Computed values

r2SCAN molecular dynamics predicts that the recoil ejection of AlF from the surface of initially adsorbate-free Al(111) slab with F added at an areal density of 7.3 nm⁻² (outward-normal kick to the whole AlF group incl. shared ligands, 7 Al-Al and 1 F-Al bonds to the surface, Al 4.69 Å below the highest atom, 0.83 nm² cell, 0 K, single trajectory at 5.364 eV recoil) has an instantaneous restoring force experienced by the AlF moiety at time 126.13 fs of 0.58 eV/Å, an instantaneous restoring force experienced by the AlF moiety at time 168.63 fs of 0.26 eV/Å, an instantaneous restoring force experienced by the AlF moiety at time 224.2 fs of 0.05 eV/Å, an instantaneous restoring force experienced by the AlF moiety at time 289.58 fs of 0.01 eV/Å and an instantaneous restoring force experienced by the AlF moiety at time 358.23 fs of 0.03 eV/Å. r2SCAN molecular dynamics predicts that the recoil ejection of AlF from the surface of rearranged form of amorphous Al2O3 with F, then modified (O replaced by 2 F: 0.9 per nm²) (outward-normal kick to the whole AlF group incl. shared ligands, 3 Al-O, 1 Al-F and 1 F-Al bonds to the surface, Al 3.95 Å below the highest atom, 1.11 nm² cell, 0 K, one trajectory, 27.5 eV recoil) (remark: a learned potential made the glass) has an instantaneous restoring force experienced by the AlF moiety at time 56.03 fs of 1.50 eV/Å, an instantaneous restoring force experienced by the AlF moiety at time 69.13 fs of 1.09 eV/Å, an instantaneous restoring force experienced by the AlF moiety at time 82.38 fs of 0.89 eV/Å, an instantaneous restoring force experienced by the AlF moiety at time 97.37 fs of 0.54 eV/Å and an instantaneous restoring force experienced by the AlF moiety at time 114.3 fs of 0.29 eV/Å.